compound	space group	system	functional	remark	result
BaSrNb2O6	Fm-3m	5 GPa	PBEsol+DMFT	-	largest long-lived d-shell local moment in the paramagnetic state 0.171 μB; largest instantaneous d-shell magnetic moment 1.486 μB; effective mass enhancement 1.213
Ti4Ta4SeS3	I4mm	-	PBEsol+DMFT	-	largest long-lived d-shell local moment in the paramagnetic state 0.092 μB; largest instantaneous d-shell magnetic moment 1.570 μB; effective mass enhancement 1.085
L12 TiCo3	-	(110) plane strained biaxially by -2.4%	PBEsol+DMFT	-	largest long-lived d-shell local moment in the paramagnetic state 0.360 μB; largest instantaneous d-shell magnetic moment 1.616 μB; effective mass enhancement 1.628
HfZr2Rh6Ga3	Immm	-	PBEsol+DMFT	-	largest long-lived d-shell local moment in the paramagnetic state 0.064 μB; largest instantaneous d-shell magnetic moment 1.207 μB; effective mass enhancement 1.055
MgMnPt4Au2N2	I4/mmm	-	PBEsol+DMFT	not the ground state	largest long-lived d-shell local moment in the paramagnetic state 3.669 μB; largest instantaneous d-shell magnetic moment 3.811 μB
Ni6Au3Zn2Cu	C2/m	-	PBEsol+DMFT	-	largest long-lived d-shell local moment in the paramagnetic state 0.300 μB; largest instantaneous d-shell magnetic moment 0.995 μB; effective mass enhancement 2.062
BaRhO6I	P312	-	PBEsol+DMFT	-	largest long-lived d-shell local moment in the paramagnetic state 0.036 μB; largest instantaneous d-shell magnetic moment 1.048 μB
Hf3Mo2Pd	P4/mmm	-	PBEsol+DMFT	-	largest long-lived d-shell local moment in the paramagnetic state 0.198 μB; largest instantaneous d-shell magnetic moment 1.758 μB; effective mass enhancement 1.109
Ti2CO	R3m	-	PBEsol+DMFT	-	largest long-lived d-shell local moment in the paramagnetic state 0.073 μB; largest instantaneous d-shell magnetic moment 1.514 μB; effective mass enhancement 1.151
Co2AlSi	Fm-3m	+0.8% biaxial strain in the (110) plane	PBEsol+DMFT	-	largest long-lived d-shell local moment in the paramagnetic state 0.311 μB; largest instantaneous d-shell magnetic moment 1.326 μB; effective mass enhancement 1.601
TiVInC	P-3m1	-	PBEsol+DMFT	-	largest long-lived d-shell local moment in the paramagnetic state 0.224 μB; largest instantaneous d-shell magnetic moment 1.829 μB; effective mass enhancement 1.237
MnZn2CoSe4	P-42m	+1.5% strain along the [001] axis, no transverse cell relaxation	PBEsol+DMFT	-	largest long-lived d-shell local moment in the paramagnetic state 4.690 μB; largest instantaneous d-shell magnetic moment 4.722 μB
CoPtF6	R-3	(10-10) plane strained biaxially by +1.6%	PBEsol+DMFT	-	largest long-lived d-shell local moment in the paramagnetic state 2.926 μB; largest instantaneous d-shell magnetic moment 2.942 μB
LaFeC	P4/nmm	-	PBEsol+DMFT	-	largest long-lived d-shell local moment in the paramagnetic state 0.252 μB; largest instantaneous d-shell magnetic moment 1.730 μB; effective mass enhancement 1.194
Hf5FeS6	P-31m	-	PBEsol+DMFT	not the ground state	largest long-lived d-shell local moment in the paramagnetic state 2.586 μB; largest instantaneous d-shell magnetic moment 2.752 μB
BaCu3O4	Cmmm	-	PBEsol+DMFT	-	largest long-lived d-shell local moment in the paramagnetic state 0.457 μB; largest instantaneous d-shell magnetic moment 0.909 μB; effective mass enhancement 3.124
MgIrNiGa	I-4m2	-	PBEsol+DMFT	-	largest long-lived d-shell local moment in the paramagnetic state 0.094 μB; largest instantaneous d-shell magnetic moment 0.943 μB; effective mass enhancement 1.223
MoP	P-6m2	+3% biaxial strain in the (11-20) plane	PBEsol+DMFT	-	largest long-lived d-shell local moment in the paramagnetic state 0.100 μB; largest instantaneous d-shell magnetic moment 1.729 μB; effective mass enhancement 1.099
Ni3Al	Fm-3m	-	PBEsol+DMFT	-	largest long-lived d-shell local moment in the paramagnetic state 0.182 μB; largest instantaneous d-shell magnetic moment 1.015 μB; effective mass enhancement 1.565
TiBiS2	P-6m2	on the lattice of TiBiSe2	PBEsol+DMFT	-	largest long-lived d-shell local moment in the paramagnetic state 0.458 μB; largest instantaneous d-shell magnetic moment 1.557 μB; effective mass enhancement 1.446
MnZn3Te4	P-42m	-0.8% biaxial strain in the (110) plane	PBEsol+DMFT	-	largest long-lived d-shell local moment in the paramagnetic state 4.811 μB; largest instantaneous d-shell magnetic moment 4.831 μB
MnTe	Cmc21	(100) plane strained biaxially by -2.4%	PBEsol+DMFT	-	largest long-lived d-shell local moment in the paramagnetic state 4.742 μB; largest instantaneous d-shell magnetic moment 4.769 μB
NbVN2	P3m1	keeping the NbAlN2 lattice	PBEsol+DMFT	-	largest long-lived d-shell local moment in the paramagnetic state 0.435 μB; largest instantaneous d-shell magnetic moment 1.801 μB; effective mass enhancement 1.375
TiAu2	I4/mmm	-	PBEsol+DMFT	-	largest long-lived d-shell local moment in the paramagnetic state 0.414 μB; largest instantaneous d-shell magnetic moment 1.687 μB; effective mass enhancement 1.474
Mo2VN3	Amm2	-	PBEsol+DMFT	-	largest long-lived d-shell local moment in the paramagnetic state 0.112 μB; largest instantaneous d-shell magnetic moment 1.683 μB; effective mass enhancement 1.147
Ba2ZrPdO6	Fm-3m	-	PBEsol+DMFT	-	largest long-lived d-shell local moment in the paramagnetic state 0.000 μB; largest instantaneous d-shell magnetic moment 1.103 μB
Zr2Co2Ag	Immm	(001) in-plane biaxial strain of +1.5%, no out-of-plane cell relaxation	PBEsol+DMFT	-	largest long-lived d-shell local moment in the paramagnetic state 0.256 μB; largest instantaneous d-shell magnetic moment 1.463 μB; effective mass enhancement 1.318
SrCu3S2O2	Amm2	-	PBEsol+DMFT	-	largest long-lived d-shell local moment in the paramagnetic state 0.016 μB; largest instantaneous d-shell magnetic moment 0.451 μB; effective mass enhancement 1.009
trigonal Ti2C	R-3m	-	PBEsol+DMFT	-	largest long-lived d-shell local moment in the paramagnetic state 0.109 μB; largest instantaneous d-shell magnetic moment 1.569 μB; effective mass enhancement 1.141
W3TiSi8	P4/mmm	-	PBEsol+DMFT	-	largest long-lived d-shell local moment in the paramagnetic state 0.120 μB; largest instantaneous d-shell magnetic moment 1.647 μB; effective mass enhancement 1.059
In3Cr2NiO6	C2/m	-	PBEsol+DMFT	not the ground state	largest long-lived d-shell local moment in the paramagnetic state 2.819 μB; largest instantaneous d-shell magnetic moment 2.995 μB
TiN	P-62m	-	PBEsol+DMFT	-	largest long-lived d-shell local moment in the paramagnetic state 0.184 μB; largest instantaneous d-shell magnetic moment 1.457 μB; effective mass enhancement 1.188